DFT results

Within r²SCAN+rVV10, the etch step *RuO3 + *F → RuO3F(g) (the Ru is an adatom, and takes F from the terrace) on Ru(0001) with 4.0 F per nm² on its terrace (1.01 nm² cell) (remark: not checked against measurements; a higher saddle may lie on the way; a lower path may exist; other bonds change too; the path was followed in a higher electronic state) is found to have a ΔE‡ of 0.52 eV and a transition-state energy relative to the adsorbed products of 0.25 eV.
The etch step (*Ge)(*GeH)2GeH + HF(g) + H2O(g) → (*Ge)(*GeH)GeHF + *GeH2 + H2O(g) (HF breaking the Ge-Ge chain bond, with H2O as the proton's relay) on Ge(110) with a single hydrogen atom chemisorbed on each first-layer germanium atom (cell area 1.36 nm²) was studied in r²SCAN+rVV10 (remark: this method missed its lab check on barriers; a lower path may exist), where its intrinsic activation barrier (referenced to the adsorbed reactants) equals 2.08 eV, its transition-state energy minus the sum of the isolated reactant energies equals 1.36 eV and its backward activation energy Ea,b (adsorbed products as reference) equals 1.12 eV.
Within rev-vdW-DF2//r²SCAN+rVV10, the reaction GeH3SiH3(g) → GeH3* + SiH3* (dissociative adsorption) at two neighbouring rebonded atoms at a step's foot (bare Si and bare Si) on otherwise H-covered Si(001)-2×1 with rebonded SB steps (4.73 nm² cell) (remark: r2SCAN+rVV10 missed its lab check on barriers) is found to have a transition-state energy relative to the adsorbed state of 0.23 eV, a ΔE‡ measured from the infinitely separated reactants of -0.44 eV and an overall barrier height, largest energy difference between any state and a later, higher one of 0.23 eV.
The etch step *AuBr + *Br → AuBr2(g) (the Au is an adatom, and takes Br from the terrace) on Au(111) with 3.4×10¹⁴ cm⁻² Br adsorbed on the terrace (1.16 nm² supercell) was studied in r²SCAN+rVV10 (remark: not checked against measurements), where its ΔE‡ equals 0.03 eV and its transition-state energy relative to the adsorbed products equals 0.52 eV.
Within r²SCAN+rVV10, the reaction aniline → NHPh* + H* (by N-H scission) on amorphous Ta2O5 with 4.7×10¹⁴ OH/cm² (surface cell area 1.27 nm²) (remark: this method missed its lab check on barriers; one patch of a glass that a learned potential made; the slab has a lower form) is found to have a ΔE‡ (from the adsorbed state) of 1.39 eV and a transition-state level, with the zero of energy at the separated reactants of -0.10 eV.
The etch step (*N)2(*NH)Si(OH) + HF(g) + H2O(g) → (*N)2SiF(OH)···*NH2 + H2O(g) (HF adding across the Si-N back bond (to *NH), with H2O as the proton's relay) on β-Si3N4(0001) with a mixed termination of 6.0 NH2 nm⁻² and 6.0 NH nm⁻² (cell area 1.50 nm²) was studied in HSE06-D3(BJ)//r²SCAN+rVV10 with a ωB97M-V cluster correction (remark: r2SCAN+rVV10 missed its lab check on barriers), where its intrinsic activation barrier (referenced to the adsorbed reactants) equals 1.42 eV, its transition-state energy minus the sum of the isolated reactant energies equals 0.25 eV and its activation energy Ea of the reverse reaction from an intermediate equals 0.81 eV.
The etch step (*O)2Si(OH)2 + H2O(g) → (*O)Si(OH)3 + *OH (H2O breaking the Si-O back bond, with a neighbouring group of the surface as the proton's relay) on α-quartz SiO2(0001) with 9.7 geminal silanols per nm² (1.44 nm² cell) was studied in HSE06-D3(BJ)//r²SCAN+rVV10 with a CCSD(T) cluster correction (remark: r2SCAN+rVV10 missed its lab check on barriers; a higher saddle may lie on the way), where its intrinsic activation barrier (referenced to the adsorbed reactants) equals 2.18 eV, its transition-state energy minus the sum of the isolated reactant energies equals 1.71 eV and its reverse barrier equals 0.74 eV.
Within r²SCAN+rVV10, the reaction HfCp(NMe2)3 → C11H22HfN3* + H* (by C-H scission; HfCp(NMe2)3 = (cyclopentadienyl)tris(dimethylamido)hafnium) at a full inhibitor layer of CF3COOH (bound by CF3COOH → C2O2F3* + ½ H2; 6.1 per nm²) on bare Cu(111) (1.48 nm² cell) (remark: not checked against measurements; a higher saddle may lie on the way; a surface atom is drawn up, over an unknown barrier; an unconfirmed saddle; the adsorbed precursor is ionized, so this holds only at about one per cell; the inhibitors move aside, over an unknown barrier) is found to have a ΔE‡ (from the adsorbed state) of 2.96 eV.
The reaction RuCp2 → C10H9Ru* + H* (by C-H scission, with further changes of bonds; RuCp2 = bis(cyclopentadienyl)ruthenium) on bare TiSi2 (C54) (001) (surface cell area 1.57 nm²) was studied in optB88-vdW//r²SCAN+rVV10 (remark: r2SCAN+rVV10 missed its lab check on barriers; a higher saddle may lie on the way; includes a rearrangement of the surface; other bonds change too; the adsorbed molecule has a nearly broken bond; the slab has a lower form), where its ΔE‡ (from the adsorbed state) equals 0.34 eV.
Within r²SCAN+rVV10, the reaction MoCl4* → MoCl3* + Cl* (further dissociation; following MoCl5 → MoCl4* + Cl*; the grafted Mo is bonded to four W of the surface) on clean (110) surface of W (1.13 nm² supercell) (remark: not checked against measurements) is found to have a forward reaction barrier, Ea,fwd of 0.09 eV.
The reaction Cl* + H* → HCl(g) (recombinative desorption) at two bonded surface atoms (Ge-Cl and Sn-H) on otherwise H-passivated Ge(110) surface (1.36 nm² supercell) was studied in HSE06-D3(BJ)//r²SCAN+rVV10 with a CCSD(T) cluster correction (remark: r2SCAN+rVV10 missed its lab check on barriers), where its forward reaction barrier, Ea,fwd equals 2.00 eV and its energy barrier of the reverse surface reaction, from adsorbed products equals 0.59 eV.
The reaction H2(g) + CH3* → H* + CH4(g) (exchange with a surface group; the molecule's H atom bonds to the surface group's C atom, and the rest of the molecule stays on the surface) at a surface Ga atom on otherwise adsorbate-free GaAs(110) surface (with an H-terminated As neighbour, 1.35 nm² supercell) was studied in r²SCAN+rVV10 (remark: not checked against measurements), where its transition-state energy relative to the adsorbed state equals 1.36 eV, its ΔE‡ measured from the infinitely separated reactants equals 1.28 eV, its energy barrier of the reverse surface reaction, from adsorbed products equals 1.52 eV and its energetic span of the reaction path, desorption included (largest rise from any state to a later one) equals 1.36 eV.
The reaction Mo(PhEt)2 → Mo(PhEt)* + PhEt* (Mo(PhEt)2 = bis(ethylbenzene)molybdenum) at a full inhibitor layer of aniline (bound by aniline → C6H6N* + ½ H2; 4.5 per nm²), less one molecule per cell, on clean (100) surface of TiN (surface cell area 1.78 nm²) was studied in rev-vdW-DF2//r²SCAN+rVV10 (remark: not checked against measurements; from a constrained structure, not a true saddle), where its ΔE‡ (from the adsorbed state) equals 5.40 eV.
The reaction O-H* + O-Hf(NEtMe)3* → (O)2Hf(NEtMe)2* + HNEtMe (later ligand exchange; following O-H* + Hf(NEtMe)4 → O-Hf(NEtMe)3* + HNEtMe; the grafted Hf is bonded to one O and one OH of the surface) on hydroxylated hexagonal La2O3(0001), with 10.0 OH per nm² (1.20 nm² cell) was studied in ωB97M-V//r²SCAN+rVV10 (remark: r2SCAN+rVV10 missed its lab check on barriers), where its forward reaction barrier, Ea,fwd equals 0.28 eV, its energy barrier of the reverse surface reaction, from adsorbed products equals 0.85 eV and its energetic span of the reaction path, desorption included (largest rise from any state to a later one) equals 0.96 eV.
Within r²SCAN on r²SCAN+rVV10 geometries, the reaction Si-N + H2O → Si-OH + H-N of one molecule with one Si-N bond in amorphous SiOCN with 11% H (modelled as Si40O40N18C10H14) (at the bond with the lowest transition state found) (remark: barely checked against measurements; the glass is a bond-switching model; probably about 0.2 eV too low, to judge by coupled cluster on molecules; the attacked bond doesn't fully break) is found to have an activation barrier ΔE‡ referenced to the molecule's most stable precursor state at the bond of 0.80 eV.
Within r²SCAN+rVV10, the etch step Cl2(g) → Cl (on 1 O and 1 Ti) + Cl (on 1 Ti) (Cl2 breaking its Cl-Cl bond) on (001)-oriented tetragonal SrTiO3 with a clean TiO2-terminated surface (1.21 nm² supercell) (remark: not checked against measurements; a lower path may exist) is found to have a ΔE‡ relative to the adsorbed state of 0.31 eV, a relative energy of the transition state, with the separated reactants as zero of -0.36 eV and a reverse barrier of 0.84 eV.
Within ωB97M-V//r²SCAN+rVV10, the reaction O-H* + Hf(OtBu)4 → O-Hf(OtBu)3* + tBuOH (Hf(OtBu)4 = tetrakis(tert-butoxo)hafnium) at a full inhibitor layer of butanethiol (bound by BuSH + OH* → C4H9S* + H2O; 3.3 per nm²), less one molecule per cell, on amorphous HfO2 with 6.7×10¹⁴ OH/cm² (surface cell area 1.19 nm²) (remark: not checked against measurements; an unconfirmed saddle; crowded by its periodic images; one patch of a glass that a learned potential made) is found to have a ΔE‡ (from the adsorbed state) of 0.25 eV.
Within optB88-vdW//r²SCAN+rVV10, the reaction Ru(EtCp)2 → Ru(EtCp)* + EtCp* (Ru(EtCp)2 = bis(ethylcyclopentadienyl)ruthenium) on hydroxylated m-ZrO2(-111) with 4.5 bridging OH/nm² (surface cell area 1.33 nm²) (remark: r2SCAN+rVV10 missed its lab check on barriers; the saddle may be that of another motion) is found to have a ΔE‡ (from the adsorbed state) of 2.32 eV and a transition-state level, with the zero of energy at the separated reactants of 1.18 eV.
Within optB88-vdW//r²SCAN+rVV10, the reaction C2H5S* → C2H5* + S* at a full inhibitor layer of diethyl sulfide (bound by Et2S → C2H5S* + C2H5*; 2.6 per nm²) on Mo(110) (clean surface) (surface cell area 1.54 nm²) (remark: r2SCAN+rVV10 missed its lab check on layers' densities and losses; other bonds change too; the reference surface relaxed to a lower form) is found to have an activation energy (E_act) of 0.41 eV.
Within rev-vdW-DF2//r²SCAN+rVV10, the reaction C3H7Cl2OSi* + H2 → C3H8Cl2OSi + H* at a full inhibitor layer of trichloro(propyl)silane (bound by Si(nPr)Cl3 + H* → SiC3H7Cl2* + HCl; 2.7 per nm²) on amorphous Al2O3 with 7.2×10¹⁴ OH/cm² (surface cell area 1.11 nm²) (remark: r2SCAN+rVV10 missed its lab check on layers' densities and losses; one patch of a glass that a learned potential made; the slab has a lower form) is found to have a ΔE‡ (from the adsorbed state) of 2.18 eV, a transition-state level, with the zero of energy at the separated reactants of 2.05 eV, a reaction energy with the products still adsorbed, referenced to the separated reactants of 2.02 eV, a reaction energy between isolated reactants and isolated products of 2.28 eV and a gaseous product desorption energy of 0.26 eV.
The reaction Hf(NEtMe)4 → C12H31HfN4* + H* (by C-H scission; Hf(NEtMe)4 = tetrakis(ethylmethylamido)hafnium) on Pt(111) (clean surface) (surface cell area 1.07 nm²) was studied in r²SCAN+rVV10 (remark: this method missed its lab check on barriers; crowded by its periodic images; its electronic state is in doubt), where its ΔE‡ (from the adsorbed state) equals 0.74 eV and its transition-state level, with the zero of energy at the separated reactants equals -3.48 eV.
Within HSE06-D3(BJ)//r²SCAN+rVV10, the reaction N-AlMe2* + N2H4 → N-AlMe(NHNH2)* + CH4 (co-reactant's ligand exchange; following N-H* + AlMe3 → N-AlMe2* + CH4; the grafted Al is bonded to one N and one NH2 of the surface) on AlN(10-10) with Al-NH2 and N-H surface groups, one on each top Al and N atom (0.93 nm² supercell) (remark: r2SCAN+rVV10 missed its lab check on barriers; a higher saddle may lie on the way; the saddle covers only part of the step) is found to have a transition-state energy relative to the adsorbed state of 2.21 eV, a ΔE‡ measured from the infinitely separated reactants of 1.69 eV, an energy barrier of the reverse surface reaction, from adsorbed products of 2.34 eV and an energetic span of the reaction path, desorption included (largest rise from any state to a later one) of 2.21 eV.
Within RPBE//r²SCAN+rVV10, the reaction Ge2H6(g) → GeH3* + GeH3* (dissociative adsorption) at the two atoms of one dimer (bare Ge and bare Ge) on Si0.5Ge0.5(001) 2×1 surface with spectator H adatoms away from the reaction site, its in-plane lattice fixed to that of Si (−2.0% strain) (2.36 nm² supercell) (remark: r2SCAN+rVV10 missed its lab check on barriers; one random arrangement of the alloy) is found to have a transition-state energy relative to the adsorbed state of 0.83 eV, a ΔE‡ measured from the infinitely separated reactants of 1.12 eV and an overall barrier height, largest energy difference between any state and a later, higher one of 1.12 eV.
The ligand transfer F* + BBr3 → Br* + BFBr2, which hands Br to a top Hf atom (originally bonded to 6 F) on HfF4(100) (1.52 nm² supercell) was studied in rev-vdW-DF2//r²SCAN+rVV10 (remark: r2SCAN+rVV10 missed its lab check on barriers; a lower path may exist), where its ΔE‡ relative to the adsorbed state equals 0.25 eV, its relative energy of the transition state, with the separated reactants as zero equals -0.12 eV, its transition-state energy relative to the adsorbed products equals 0.23 eV and its effective barrier including desorption, defined as the largest rise from any state to a later state equals 0.25 eV.